crystal  space group  case  theory  result
Ru2Pt  I4/mmm  99Ru Mössbauer spectrum  DFT (r2SCAN)  Ru Mössbauer shift δ (w.r.t. Ru metal) -0.06 mm/s; electric quadrupole interaction parameter eQV_zz for ruthenium -0.02 mm/s; Vzz(Ru) -0.26 ×10²¹ V/m²; (Vxx − Vyy)/Vzz at the Ru site 0.00
TiVRuSn  F-43m, No. 216  99Ru Mössbauer spectrum  DFT (r2SCAN)  Ru Mössbauer shift δ (w.r.t. Ru metal) -0.42 mm/s; electric quadrupole interaction parameter eQV_zz for ruthenium 0.00 mm/s
BaRuSn3  I4mm, No. 107  99Ru Mössbauer spectrum  DFT (r2SCAN)  Ru Mössbauer shift δ (w.r.t. Ru metal) -0.49 mm/s; electric quadrupole interaction parameter eQV_zz for ruthenium 0.22 mm/s; Vzz(Ru) 2.88 ×10²¹ V/m²; (Vxx − Vyy)/Vzz at the Ru site 0.00
La7Ru2Au2  Imm2, No. 44  99Ru Mössbauer spectrum  DFT (r2SCAN)  Ru Mössbauer shift δ (w.r.t. Ru metal) 0.10 mm/s; electric quadrupole interaction parameter eQV_zz for ruthenium -0.90 mm/s; Vzz(Ru) -11.6 ×10²¹ V/m²; (Vxx − Vyy)/Vzz at the Ru site 0.64
MoFe4Ru  F-43m, No. 216  99Ru Mössbauer spectrum  DFT (r2SCAN)  Ru Mössbauer shift δ (w.r.t. Ru metal) -0.18 mm/s; electric quadrupole interaction parameter eQV_zz for ruthenium 0.00 mm/s
RuS3O9  Cc, No. 9  99Ru Mössbauer spectrum  DFT (r2SCAN)  Ru Mössbauer shift δ (w.r.t. Ru metal) -0.83 mm/s; electric quadrupole interaction parameter eQV_zz for ruthenium -0.82 mm/s; Vzz(Ru) -10.6 ×10²¹ V/m²; (Vxx − Vyy)/Vzz at the Ru site 0.26
RhRuO4  Cmmm  99Ru Mössbauer spectrum  DFT (r2SCAN)  Ru Mössbauer shift δ (w.r.t. Ru metal) -0.10 mm/s; electric quadrupole interaction parameter eQV_zz for ruthenium -1.21 mm/s; Vzz(Ru) -15.7 ×10²¹ V/m²; (Vxx − Vyy)/Vzz at the Ru site 0.67
Nb5Cr4Ru  P4/mmm  99Ru Mössbauer spectrum  DFT (r2SCAN)  Ru Mössbauer shift δ (w.r.t. Ru metal) 0.05 mm/s; electric quadrupole interaction parameter eQV_zz for ruthenium -0.15 mm/s; Vzz(Ru) -1.91 ×10²¹ V/m²; (Vxx − Vyy)/Vzz at the Ru site 0.00
MnFeRuSi  F-43m  99Ru Mössbauer spectrum  DFT (r2SCAN)  Ru Mössbauer shift δ (w.r.t. Ru metal) -0.19 mm/s; electric quadrupole interaction parameter eQV_zz for ruthenium -0.04 mm/s; Vzz(Ru) -0.50 ×10²¹ V/m²; (Vxx − Vyy)/Vzz at the Ru site 0.00
Fr3RuH7  Fmm2, No. 42  99Ru Mössbauer spectrum  DFT (r2SCAN)  Ru Mössbauer shift δ (w.r.t. Ru metal) -0.12 mm/s; electric quadrupole interaction parameter eQV_zz for ruthenium -0.73 mm/s; Vzz(Ru) -9.47 ×10²¹ V/m²; (Vxx − Vyy)/Vzz at the Ru site 0.05
TiVRu2  P4/mmm, No. 123  99Ru Mössbauer spectrum  DFT (r2SCAN)  Ru Mössbauer shift δ (w.r.t. Ru metal) 0.05 mm/s; electric quadrupole interaction parameter eQV_zz for ruthenium 0.16 mm/s; Vzz(Ru) 2.01 ×10²¹ V/m²; (Vxx − Vyy)/Vzz at the Ru site 0.14
BaRuZn3  Imma, No. 74  99Ru Mössbauer spectrum  DFT (r2SCAN)  Ru Mössbauer shift δ (w.r.t. Ru metal) -0.27 mm/s; electric quadrupole interaction parameter eQV_zz for ruthenium 0.31 mm/s; Vzz(Ru) 4.03 ×10²¹ V/m²; (Vxx − Vyy)/Vzz at the Ru site 0.02